With r²SCAN+rVV10, we obtain for a parallel bilayer of MgBr2 on HfSe2 sliding from AbC AbC to AbC BcA stacking (sites lettered from the bottom, anions in capitals, strained to a common lattice) (remark: not checked against measurements) an Eb for sliding from AbC AbC stacking of 15.88 meV per unit cell, a sliding barrier per area out of AbC AbC stacking of 1.287 meV Å⁻², an interlayer sliding barrier out of the AbC BcA stacking of 8.05 meV per unit cell and a peak interlayer shear stress out of AbC AbC stacking of 273 MPa.
Calculations on the Va_Al–O_i pair in orthorhombic Al6Re [Cmcm, #63] (V_Al(8f)) with PBEsol + defect scattering theory (remark: not checked against measurements; only the initial slope, as a whole at.% may add far less; only metastable, as the same atoms are lower as a pair) yield an isotropic average of the dilute-limit defect resistivity per at.% of 65.7 μΩ cm per at.%.
Calculations on an O atom (bonded to 1 In and 3 Ga; 3.82 Å from the defect) at interstitial H (charge +1; as a hydroxyl; nearest metals Ga at 2.4 Å, In at 2.6 Å, Ga at 3.1 Å, Ga at 3.2 Å and In at 3.2 Å) in amorphous In-Ga oxide (In:Ga = 1:2) with HSE06 on r²SCAN geometries (remark: such values missed their lab check; a learned potential made the glass; includes a lasting rearrangement of the glass) yield a ¹⁷O NMR quadrupolar coupling parameter C_Q of 2.23 MHz.
With r²SCAN+rVV10, we obtain for one Mn adatom on the Ta(110) surface biaxially compressed by 1.5% a closest Ta separation at the energetically most favourable adsorption site of 2.66 Å, a zad − z_top(clean) at the lowest-energy site of 2.03 Å, a net Bader charge at the lowest-energy adsorption site of 0.01 e and an absolute value of the Hirshfeld-projected spin moment on the adatom, most stable site of 4.20 μ_B.